MnFePd<sub>6</sub> in Fm-3m by PBEsol (remark: doubtful: it includes the strain energy of another functional's geometry) => formation energy -0.12 eV/atom
Ta<sub>4</sub>PBr in P4mm by LDA (remark: doubtful: it includes the strain energy of another functional's geometry) => formation energy -0.32 eV/atom
HgPbTe<sub>2</sub> in P-4m2 by LDA => formation energy -0.05 eV/atom
L12 PtFe<sub>3</sub> by SevenNet-l3i5 (machine-learned potential) => formation energy -0.15 eV/atom
CuFeOSe in P3m1 by PBEsol (remark: not the ground state; doubtful: it includes the strain energy of another functional's geometry) => formation energy -0.38 eV/atom
Nb<sub>3</sub>TiS<sub>8</sub> in C2/m by PBE => formation energy -0.96 eV/atom
FeCu3 in P4/mmm by revPBE (remark: doubtful: it includes the strain energy of another functional's geometry) => formation energy 0.22 eV/atom
Al<sub>3</sub>Ga<sub>2</sub>N<sub>3</sub>As<sub>2</sub> in Cm by PBEsol => formation energy -0.58 eV/atom
Co5PdNi4 in P3m1 by PBE (remark: doubtful: it includes the strain energy of another functional's geometry) => formation energy 0.06 eV/atom
PbTiO<sub>3</sub> in Amm2 by LDA (remark: doubtful: it includes the strain energy of another functional's geometry) => formation energy -2.64 eV/atom [measured: PbTiO3 (distorted CaTiO3 type, P4mm): formation enthalpy = -286.5 kcal/mol (298 K)]
CSi<sub>11</sub> in Cm by PBEsol (remark: doubtful: it includes the strain energy of another functional's geometry) => formation energy 0.12 eV/atom
Mg2Cd2HgSe5 in R3m by PBE+D3(BJ) (remark: doubtful: it includes the strain energy of another functional's geometry) => formation energy -0.72 eV/atom
BaCaNb<sub>2</sub>O<sub>6</sub> in P4/mmm by r2SCAN (remark: doubtful: it includes the strain energy of another functional's geometry) => formation energy -3.10 eV/atom
CoCu in R-3m by LDA (remark: doubtful: it includes the strain energy of another functional's geometry) => formation energy 0.16 eV/atom
MgLa2Ge2 in P4/mbm by PBEsol => formation energy -0.79 eV/atom
AuAlS<sub>2</sub> in R3m by PBE => formation energy -0.43 eV/atom
Mn<sub>2</sub>GeO<sub>5</sub> in Cmc2<sub>1</sub> by PBE+U => formation energy -1.88 eV/atom
LiAgFeTe<sub>2</sub> in C2/m by PBEsol (remark: not the ground state) => formation energy 0.11 eV/atom
Al<sub>2</sub>PAs in R3m by SevenNet-l3i5 (machine-learned potential) => formation energy -0.57 eV/atom
MoTaNbC<sub>3</sub> in P3m1 by PBEsol => formation energy -0.41 eV/atom
BaK<sub>2</sub>S<sub>2</sub> in P-3m1 by PBE => formation energy -1.44 eV/atom
GeSiCSn in P3m1 by r2SCAN => formation energy 0.36 eV/atom
TiZrS<sub>3</sub>Se in P3m1 by LDA (remark: doubtful: it includes the strain energy of another functional's geometry) => formation energy -1.58 eV/atom
mullite-type Bi<sub>2</sub>Fe<sub>2</sub>Ga<sub>2</sub>O<sub>9</sub> by PBE+U => formation energy -1.88 eV/atom
GaIn<sub>2</sub>Sb<sub>3</sub> in P3m1 by PBE => formation energy -0.13 eV/atom
ReRu in Pm-3m by SevenNet-l3i5 (machine-learned potential) => formation energy 0.22 eV/atom
LiMg<sub>14</sub>Hf in Amm2 by revPBE (remark: doubtful: it includes the strain energy of another functional's geometry) => formation energy 0.05 eV/atom
MgZnO2 in C2 by PBEsol => formation energy -2.11 eV/atom
TaNb2P3 in P2/m by r2SCAN => formation energy -0.65 eV/atom
Cs2PdBr4 in P4/mmm by PBE => formation energy -1.34 eV/atom
ZrPtSe<sub>4</sub> in P-3m1 by PBE (remark: doubtful: it includes the strain energy of another functional's geometry) => formation energy -0.85 eV/atom
CdZn<sub>2</sub>O<sub>3</sub> in P3m1 by PBE => formation energy -1.25 eV/atom